First-principles data

Aurivillius-phase strontium bismuth tantalate [#36], Sn incorporated on the Ta sublattice by DD-RSH-CAM (remark: this charge state isn't settled) => nearest-neighbour Sn–O distance, charge state +1 2.01 Å, Sn off-site displacement, q = +1 0.07 Å, nearest-neighbour Sn–O distance, charge state -1 1.99 Å, Sn off-site displacement, q = -1 0.03 Å